First-principles data

Formula & Space group & Functional & Nearest-neighbour bond length d(Gd–O) [Å] & Nearest-neighbour bond length d(Cu–S) [Å] & Nearest-neighbour bond length d(Cu–Se) [Å] \\
\hline
Gd2Cu2O2SeS & P4mm & r2SCAN & 2.26 & 2.36 & 2.53 \\